crystal, symmetry, theory, result
Hf1 N4 Y4, I4/m, "Eliashberg theory (on r²SCAN's linear response, with PBEsol's spin-orbit correction)", "λ⟨ω²⟩ (r2SCAN, with any SOC correction) 626 meV²; logarithmically averaged phonon energy ħω_log 27.2 meV"
ZrZn2In, P4/mmm, r²SCAN, "λ⟨ω²⟩ (r2SCAN, with any SOC correction) 68 meV²; logarithmic average phonon frequency ω_log in r2SCAN, including any spin-orbit correction 13.9 meV"
In1 N1 Y3, Pm-3m, r²SCAN, "λ⟨ω²⟩ (r2SCAN, with any SOC correction) 162 meV²; logarithmic average phonon frequency ω_log in r2SCAN, including any spin-orbit correction 21.4 meV"
Sc5CO5, C2/m, r²SCAN, "λ⟨ω²⟩ (r2SCAN, with any SOC correction) 593 meV²; logarithmically averaged phonon energy ħω_log 41.9 meV"
Br2 Cu3 Se1, Imm2, r²SCAN, "λ⟨ω²⟩ (r2SCAN, with any SOC correction) 38 meV²; logarithmically averaged phonon energy ħω_log 8.1 meV"
Bi1 Sc1 Zr2, Cmcm, "Eliashberg theory (on r²SCAN's linear response, with PBEsol's spin-orbit correction)", "λ⟨ω²⟩ (r2SCAN, with any SOC correction) 136 meV²; logarithmic average phonon frequency ω_log in r2SCAN, including any spin-orbit correction 14.3 meV"
Mo7 Nb9, Pm-3m, r²SCAN, "λ⟨ω²⟩ (r2SCAN, with any SOC correction) 156 meV²; logarithmic average phonon frequency ω_log in r2SCAN, including any spin-orbit correction 19.8 meV"
Bi1 Sc3 Te2, Immm, "Eliashberg theory (on r²SCAN's linear response, with PBEsol's spin-orbit correction)", "λ⟨ω²⟩ (r2SCAN, with any SOC correction) 111 meV²; logarithmic average phonon frequency ω_log in r2SCAN, including any spin-orbit correction 13.2 meV"
Ge1 S2 Sc3, Immm, r²SCAN, "λ⟨ω²⟩ (r2SCAN, with any SOC correction) 182 meV²; logarithmic average phonon frequency ω_log in r2SCAN, including any spin-orbit correction 25.4 meV; thermodynamic critical field Hc at 0 K 0 mT"
Al1 Ge1 Sc1, Cmcm, r²SCAN, "λ⟨ω²⟩ (r2SCAN, with any SOC correction) 190 meV²; logarithmic average phonon frequency ω_log in r2SCAN, including any spin-orbit correction 21.2 meV"
La1 Pd1 Si2 Zn1, I-4m2, r²SCAN, "λ⟨ω²⟩ (r2SCAN, with any SOC correction) 139 meV²; logarithmic average phonon frequency ω_log in r2SCAN, including any spin-orbit correction 16.3 meV; thermodynamic critical field Hc at 0 K 0 mT"
Hf2 Nb1 Te2, I4/mmm, "Eliashberg theory (on r²SCAN's linear response, with PBEsol's spin-orbit correction)", "λ⟨ω²⟩ (r2SCAN, with any SOC correction) 97 meV²; logarithmically averaged phonon energy ħω_log 13.4 meV"
dicalcium nitride, R-3m, r²SCAN, "λ⟨ω²⟩ (r2SCAN, with any SOC correction) 116 meV²; logarithmic average phonon frequency ω_log in r2SCAN, including any spin-orbit correction 28.6 meV"
Si1 Sn1 Zr1, C2/c, "Eliashberg theory (on r²SCAN's linear response, with PBEsol's spin-orbit correction)", "λ⟨ω²⟩ (r2SCAN, with any SOC correction) 165 meV²; logarithmic average phonon frequency ω_log in r2SCAN, including any spin-orbit correction 15.8 meV"
tetragonal molybdenum disilicide, -, r²SCAN, "λ⟨ω²⟩ (r2SCAN, with any SOC correction) 130 meV²; logarithmic average phonon frequency ω_log in r2SCAN, including any spin-orbit correction 32.0 meV"
Be1 Ni3 Sc2, P63/mmc, r²SCAN, "λ⟨ω²⟩ (r2SCAN, with any SOC correction) 234 meV²; logarithmic average phonon frequency ω_log in r2SCAN, including any spin-orbit correction 20.7 meV"
YZrB4, P6/mmm, r²SCAN, "λ⟨ω²⟩ (r2SCAN, with any SOC correction) 805 meV²; logarithmic average phonon frequency ω_log in r2SCAN, including any spin-orbit correction 43.2 meV"
Sc3MgAu4, R-3m, "Eliashberg theory (on r²SCAN's linear response, with PBEsol's spin-orbit correction)", "λ⟨ω²⟩ (r2SCAN, with any SOC correction) 72 meV²; logarithmic average phonon frequency ω_log in r2SCAN, including any spin-orbit correction 6.4 meV"
CrB-type VB, Cmcm, r²SCAN, "λ⟨ω²⟩ (r2SCAN, with any SOC correction) 497 meV²; logarithmic average phonon frequency ω_log in r2SCAN, including any spin-orbit correction 42.7 meV"
Ru2 Ta1, Pnma, "Eliashberg theory (on r²SCAN's linear response, with PBEsol's spin-orbit correction)", "λ⟨ω²⟩ (r2SCAN, with any SOC correction) 165 meV²; logarithmic average phonon frequency ω_log in r2SCAN, including any spin-orbit correction 17.3 meV"
Mo1 Zn3, Pm-3m, r²SCAN, "λ⟨ω²⟩ (r2SCAN, with any SOC correction) 63 meV²; logarithmic average phonon frequency ω_log in r2SCAN, including any spin-orbit correction 21.1 meV"
Ca1 Ga1 N1, P4/nmm, r²SCAN, "λ⟨ω²⟩ (r2SCAN, with any SOC correction) 208 meV²; logarithmic average phonon frequency ω_log in r2SCAN, including any spin-orbit correction 16.4 meV"
312 MAX phase Ti3GeC2, -, r²SCAN, "λ⟨ω²⟩ (r2SCAN, with any SOC correction) 490 meV²; logarithmically averaged phonon energy ħω_log 29.9 meV"
α-ZrSi, Pnma, r²SCAN, "λ⟨ω²⟩ (r2SCAN, with any SOC correction) 138 meV²; logarithmic average phonon frequency ω_log in r2SCAN, including any spin-orbit correction 25.6 meV"
Al2 Mo1 Ti3, P-3m1, r²SCAN, "λ⟨ω²⟩ (r2SCAN, with any SOC correction) 103 meV²; logarithmic average phonon frequency ω_log in r2SCAN, including any spin-orbit correction 20.5 meV"
Au1 Si3 Sr1, I4mm, "Eliashberg theory (on r²SCAN's linear response, with PBEsol's spin-orbit correction)", "λ⟨ω²⟩ (r2SCAN, with any SOC correction) 304 meV²; logarithmic average phonon frequency ω_log in r2SCAN, including any spin-orbit correction 18.7 meV"
Al5 La1 Ni2, Immm, r²SCAN, "λ⟨ω²⟩ (r2SCAN, with any SOC correction) 155 meV²; logarithmic average phonon frequency ω_log in r2SCAN, including any spin-orbit correction 20.0 meV; thermodynamic critical field Hc at 0 K 0 mT"
LaNi2Al3, Cmcm, r²SCAN, "λ⟨ω²⟩ (r2SCAN, with any SOC correction) 125 meV²; logarithmic average phonon frequency ω_log in r2SCAN, including any spin-orbit correction 17.7 meV; thermodynamic critical field Hc at 0 K 0 mT"
Mg6 Pd1, Cmcm, r²SCAN, "λ⟨ω²⟩ (r2SCAN, with any SOC correction) 112 meV²; logarithmic average phonon frequency ω_log in r2SCAN, including any spin-orbit correction 16.5 meV"
Mg4 Na1 Sn2, P42/mnm, "Eliashberg theory (on r²SCAN's linear response, with PBEsol's spin-orbit correction)", "λ⟨ω²⟩ (r2SCAN, with any SOC correction) 90 meV²; logarithmic average phonon frequency ω_log in r2SCAN, including any spin-orbit correction 8.9 meV"
Al4 Se3 Te2, C2/m, "Eliashberg theory (on r²SCAN's linear response, with PBEsol's spin-orbit correction)", "λ⟨ω²⟩ (r2SCAN, with any SOC correction) 122 meV²; logarithmic average phonon frequency ω_log in r2SCAN, including any spin-orbit correction 12.0 meV"
Pd5 S1 Zn1, P4/mmm, r²SCAN, "λ⟨ω²⟩ (r2SCAN, with any SOC correction) 94 meV²; logarithmically averaged phonon energy ħω_log 12.2 meV"